MoBr₄ on Mo(110) with 5.3 preadsorbed Br atoms per nm² (1.12 nm² cell) was studied in rev-vdW-DF2 (remark: this method missed its lab check on clean surfaces; it may split as it lands; an adsorbed state may be short-lived), where its adsorption energy penalty vs. the clean surface (positive = weaker binding) equals 2.84 eV.
Ru(tmm)(CO)3 adsorbed on Ru(0001) precovered with 3.1 tmm per nm² (1.59 nm² cell, tmm: trimethylenemethane) was studied in RPBE//rev-vdW-DF2 (remark: the same calculation in rev-vdW-DF2 missed its lab check on clean surfaces; an adsorbed state may be short-lived; it binds differently on the clean surface), where its adsorption energy penalty vs. the clean surface (positive = weaker binding) equals 1.44 eV.